Simulation summary

* a-InGaZnO (In:Ga:Zn = 3:1:1), O atom (bonded to 2 In, 1 Ga and 1 Zn; 2.82 Å from the defect) at an O vacancy holding one H (charge -1; as H on metal; the missing O was bonded to 2 In and 2 Zn; nearest metals Zn at 1.7 Å, Zn at 1.9 Å, In at 2.4 Å, Zn at 2.5 Å and Ga at 3.2 Å): LAK on r²SCAN geometries (remark: such values missed their lab check; a learned potential made the glass; it may ionize in a larger cell; metals trap two of the electrons, and in HSE06 such forms are almost never as stable as charge +1; includes a lasting rearrangement of the glass) C_Q(¹⁷O) -2.53 MHz
* hexagonal La2O3 [P-3m1], F on O's site next to Hf on La's site, in its lowest form at each charge: DFT (r2SCAN) (remark: the supercell may bias an open shell's anisotropy; not checked against measurements) formation energy shift per percent of tensile biaxial (001) strain, q = -1, at E_F = E_V -96 meV/%, lowest slope of formation energy vs. tensile strain among defect orientations, uniaxial stress along [100], charge -1, Fermi level at the valence band maximum -80 meV/%, max. dE_f/dε over orientations (uniaxial stress ∥ [100], tensile ε > 0, q = -1, E_F = E_VBM) 25 meV/%
* the reaction Ti(CH3)2Cp2* → Ti(CH3)Cp2* + CH3* on Si/Ti-terminated Ti5Si3(0001): RPBE//rev-vdW-DF2 (remark: the program warned about an electronic state) activation energy (E_a) relative to the adsorbed reactant state 1.16 eV, apparent activation energy relative to the gas-phase reactant 1.01 eV
* In2O3 in the amorphous phase, O atom (bonded to 3 In; 3.45 Å from the defect) at an O vacancy (charge +2; the missing O was bonded to 4 In; nearest metals In at 2.1 Å, In at 2.1 Å, In at 2.6 Å, In at 3.0 Å and In at 3.5 Å): DFT (r2SCAN) (remark: not checked against measurements; a learned potential made the glass; without the cell's charged background, about 0.2 eV higher per unit of positive charge; with the core hole its sign may differ) initial-state O 1s core-level binding energy shift relative to the O average in the defect-free film 0.03 eV, initial-state contribution to the O 1s binding energy shift, referenced to the same atom with no defect present 0.21 eV
* hydroxyl-terminated β-Ga2O3(010), 5.8 terminal OH and 5.8 bridging OH per nm², reaction O-SnMe(NMe2)2* + H2O → O-SnMe(NMe2)(OH)* + HNMe2 (co-reactant's ligand exchange; following O-H* + SnMe(NMe2)3 → O-SnMe(NMe2)2* + HNMe2; the grafted Sn is bonded to one O and one OH of the surface), 1.37 nm² surface cell: transition-state theory on RPBE//r²SCAN+rVV10 (remark: r2SCAN+rVV10 missed its lab check on barriers; a higher saddle may lie on the way; the barrier may be largely the molecule's release from another site) decadic logarithm of the rate per available site in 1/s, from the gas phase over the barrier, at 1 Torr and 100 °C -3.3, decadic logarithm of the rate per available site in 1/s, from the gas phase over the barrier, at 1 Torr and 200 °C -2.3, decadic logarithm of the rate per available site in 1/s, from the gas phase over the barrier, at 1 Torr and 300 °C -1.7, decadic logarithm of the rate per available site in 1/s, from the gas phase over the barrier, at 1 Torr and 400 °C -1.2
* a-InGaZnO (In:Ga:Zn = 2:1:3), Zn atom (bonded to 5 O; 3.81 Å from the defect) at an O vacancy (charge 0; the missing O was bonded to 1 In, 1 Ga and 1 Zn; nearest metals Ga at 1.7 Å, Zn at 1.7 Å, In at 2.2 Å, In at 3.0 Å and Zn at 3.3 Å): HSE06 on r²SCAN geometries (remark: such values missed their lab check; a learned potential made the glass) ⁶⁷Zn quadrupolar coupling constant C_Q 7.1 MHz
* aqueous cleavage of the Si-H bond of Si(OH)-H on an edge of a ten-atom cage cut from silicon and capped with H, as on a (100) face (a cluster model of silicon) by water (helped by NH3), associative pathway, 3 additional explicit waters, etchant concentration 1 mol/L: ωB97M-V/SMD//B3LYP-D4 (remark: this method missed its lab check; no saddle was found, so a constrained structure stands in for it) ΔG‡(TS2) with respect to the separated reactants for Si–H bond scission at 25 °C 74.1 kJ mol⁻¹
* gas-phase insertion reaction of GeH2 with RhH(CO)4 giving Rh(GeH3)(CO)4: transition-state theory with Eckart tunneling on PBE0-D3(BJ)//ωB97X-D3(BJ) (remark: the same calculation in ωB97M-V missed its lab check on rates; a lower saddle may exist; overstated, as the saddle lies below the reactants; may be far slower at low pressure) common logarithm of the high-pressure limiting rate coefficient in cm³ molecule⁻¹ s⁻¹ at 100 °C -9.5, common logarithm of the high-pressure limiting rate coefficient in cm³ molecule⁻¹ s⁻¹ at 200 °C -9.5, common logarithm of the high-pressure limiting rate coefficient in cm³ molecule⁻¹ s⁻¹ at 300 °C -9.5, common logarithm of the high-pressure limiting rate coefficient in cm³ molecule⁻¹ s⁻¹ at 400 °C -9.6
* diamond cubic silicon, Ga–Ni defect pair (Ga_{Si}–Ni_{i}), charge 0, spin 1/2, about Cs symmetry, nucleus: Si with 1 Ni at 2.33 Å, 3 Si at 2.34 to 2.37 Å and 1 Ga at 2.55 Å, 2.33 Å from the atom with the most spin, mean of 2 alike: DD-PBE0 on HSE06 geometries (remark: the isotropic part lacks core polarization) ²⁹Si Fermi contact term -5.22 MHz, ²⁹Si anisotropic HFCC A_aniso (A∥ = A_iso + 2A_aniso) -10.6 MHz
* thermal ALD of Co on Co(0001) from Co(Me-amd)2, then AlH3(N(CH3)3), doses: 10 Pa for 2 s then 100 Pa for 10 s, with 5 s purges, Me-amd: N,N'-dimethylacetamidinate: a mean-field microkinetic model on rev-vdW-DF2 (worse than guessing on published processes) (remark: this model missed its lab check; the model has no sink for the precursor's carbon, so any that stays limits growth; saturation is unsure, as dense layers rebuild the surface; the cycles deposit an excess of the co-reactant's metal, off the film's composition, with solid AlN favoured; the co-reactant alone keeps depositing its own metal) net areal density of Co atoms added per cycle at 300 °C 0.49 atoms/nm², net areal density of Co atoms added per cycle at 400 °C 2.6 atoms/nm²
* gaseous Al(OEt)3, name: triethoxoaluminium: binary-encounter-Bethe (BEB) theory on Hartree-Fock orbitals with an ωB97M-V threshold (remark: this method missed its lab check) σ_max (total electron-impact ionization) 22.7 Å²
* α-quartz silica, C–K defect pair (C_{O}–K_{i}), charge +1, spin 1, about C1 symmetry, nucleus: O with 2 Si at 1.62 to 1.63 Å and 1 K at 3.21 Å, 2.74 Å from the atom with the most spin: hybrid DFT (HSE06) smallest-magnitude principal value of the ¹⁷O hyperfine tensor -10.5 MHz, ¹⁷O HFC principal value A_ii (second largest in magnitude) -11.6 MHz, oxygen-17 hyperfine interaction tensor eigenvalue farthest from zero -16.1 MHz, core-polarization contribution to the ¹⁷O isotropic hyperfine coupling constant 1.34 MHz
* gallium dangling bond back-bonded to three nitrogen atoms near the interface of SiO2 on polar GaN faces, 0.7 Å into the GaN from interface 1, the Ga face, (0001), of GaN against SiO2, total charge 0, reaction: Ga• + HCl → Ga-Cl + H: r²SCAN+rVV10 (remark: one path at one site in one model; the released atom ends up bonded, not free; an end point may not be fully relaxed; more than one step, with one saddle converged; not checked against measurements) energy of the transition state with respect to the neutral dangling bond plus free HCl 0.91 eV
* gaseous SnCl4(SMe2), name: tetrachloro(dimethyl sulfide)tin: G0W0@ωB97X-D3(BJ)//ωB97X-D3(BJ) (remark: not checked against measurements) ionization energy of occupied level 8, counted from the highest, degenerate levels grouped 13.9 eV, ionization energy of occupied level 9, counted from the highest, degenerate levels grouped 14.1 eV, ionization energy of occupied level 10, counted from the highest, degenerate levels grouped 15.5 eV, ionization energy of occupied level 11, counted from the highest, degenerate levels grouped 15.9 eV, ionization energy of occupied level 12, counted from the highest, degenerate levels grouped 16.4 eV, ionization energy of occupied level 13, counted from the highest, degenerate levels grouped 17.1 eV
* ordered GeSe0.25S0.75 [P-1], Hf atom occupying a Ge lattice site (Hf_{Ge}), ordered compound, not a random alloy, Wyckoff site 2i, 3 × S at d_avg = 2.44 Å: r²SCAN+rVV10 with HSE06 band edges (remark: spin-orbit coupling matters here, and is left out; less sure for a partly filled d or f shell) transition level ε(2+/1+) measured from the VBM 0.83 eV, transition level ε(2+/1+) measured down from the CBM 0.79 eV, transition level ε(1+/0) measured from the VBM 1.47 eV, transition level ε(1+/0) measured down from the CBM 0.14 eV
* TiH2F2 + BH3 → TiH3F + BH2F (gas-phase ligand exchange): r²SCAN-D4//ωB97X-D3(BJ) (remark: not checked against measurements) ΔH of reaction at 298 K 92.3 kJ mol⁻¹